Simulation summary

Ag4As3Ba2Sb [P-4m2, #115], v_As⁰ (4-fold site), 30-atom cell, chemical potentials of the pure elements by GGA-PBEsol -> formation energy 0.50 eV
AsPSc2 [R-3m, #166], Li_i⁰, 28-atom cell, chemical potentials of the pure elements by PET-OMAD-S (machine-learned potential) -> formation energy 0.54 eV
Al2S2Se [I41md, #109], v_Al⁰, 40-atom cell, chemical potentials of the pure elements by PET-OMat-S (machine-learned potential) -> formation energy 4.11 eV
Al2NP [Pmn21, #31], N_i⁰, 32-atom cell, chemical potentials of the pure elements by r²SCAN -> formation energy 0.67 eV
Al3InSr2Zn4 [P-4m2, #115], Al_Zn⁰ (site 1 of 3), 30-atom cell, chemical potentials of the pure elements by BEEF-vdW (remark: doubtful: it includes the strain energy of another functional's geometry) -> formation energy -0.06 eV
P2Rh5Sc2 [P4/mmm, #123], Sc_P⁰, 36-atom cell, chemical potentials of the pure elements by GGA-PBEsol -> formation energy 2.80 eV
Ga3Al3PSb5 [Pmm2], neutral Sb vacancy (site 3 of 5), 24-atom cell, from the pure elements by LAK (remark: doubtful: it includes the strain energy of another functional's geometry) -> formation energy 2.84 eV
CdO [P63mc, #186], H_i⁰, supercell of 32 atoms, under oxygen-rich conditions by AM05 (remark: doubtful: it includes the strain energy of another functional's geometry) -> formation energy -0.25 eV
Al5As2P3 [C2, #5], v_P⁰ (site 1 of 2), 30-atom cell, chemical potentials of the pure elements by SevenNet-0 (machine-learned potential) -> formation energy 3.72 eV
LaZrPd6 [P4/mmm], neutral Pd vacancy (next to 8 Pd and 4 Zr), 32-atom cell, from the pure elements by HSE (remark: doubtful: it includes the strain energy of another functional's geometry) -> formation energy 2.49 eV
Ir2Rh [P4/mmm], neutral Ir vacancy (next to 12 Ir), 54-atom cell, Ir-rich by GGA-PBEsol -> formation energy 2.07 eV
PTeY2 [R-3m, #166], v_P⁰, 28-atom cell, chemical potentials of the pure elements by GGA-PBEsol -> formation energy 4.16 eV
Cd5S2SeTe2 [Cm, #8], v_S⁰ (site 1 of 2), 30-atom cell, chemical potentials of the pure elements by r²SCAN -> formation energy 3.07 eV
M-carbon (C) [C2/m], neutral C vacancy (site 4 of 4), 32-atom cell, from the pure elements by GGA-PBEsol -> formation energy 6.63 eV
Rb3S2Se2Ta [Fmm2, #42], v_Se⁰, 32-atom cell, chemical potentials of the pure elements by HSE (remark: doubtful: it includes the strain energy of another functional's geometry) -> formation energy 4.07 eV
Pb3CdSn3Te7 [P1], neutral Sn vacancy (site 2 of 3), 28-atom cell, from the pure elements by WC (remark: doubtful: it includes the strain energy of another functional's geometry) -> formation energy 1.58 eV